Bi2Se2S in R3m, Se_Bi, Wyckoff 3a (0, 0, 0), at the chemical potential limit that most favors the defect by r²SCAN+rVV10 with HSE06 band edges (remark: further charges may be stable) => defect formation energy at mid-gap 0.90 eV
TiSc2CaO6 in R3, F_O, Wyckoff site 9b, x = 0.08, y = 0.71, z = 0.28 by r²SCAN with HSE06 band edges (remark: further charges may be stable) => N_unpaired (q = +1) 0.00, N_unpaired (q = 0) 1